DFT results

compound, symmetry, case, theory, average nearest-neighbor outward relaxation at the defect site [Å], largest host-atom relaxation distance [Å]
orthorhombic In2Ga5As6Sb, Imm2, "neutral Ga-on-As antisite (site 4 of 6), 28-atom simulation cell", r2SCAN, -0.001, 0.029
trigonal ordered Rb1.5Na0.5BeF4, P-3m1, "neutral Rb vacancy defect (12-fold site), 28-atom simulation cell", r2SCAN, 0.084, 0.247
cubic Ba4Cu3O6Se, Im-3m, "neutral O vacancy defect, 28-atom simulation cell", r2SCAN, 0.003, 0.203
tetragonal Ti5IrGa2, I4/mmm, "neutral Ir-on-Ga antisite, 32-atom simulation cell", r2SCAN, -0.002, 0.075
AgIn2, Fm-3m, "neutral In-on-Ag antisite, 24-atom cell", r2SCAN, 0.118, 0.118
hexagonal Co3Ni3Cu, P6_3/m, "neutral Ni vacancy defect, 28-atom simulation cell", PBEsol, -0.024, 0.034
monoclinic UPb2TeO8, P2_1/c, "neutral Te-on-Pb antisite, 24-atom simulation cell", PBEsol, 0.051, 0.517
rhombohedral KBr3, R-3m, "neutral Br vacancy defect (2-fold site), 32-atom simulation cell", r2SCAN, -0.031, 0.104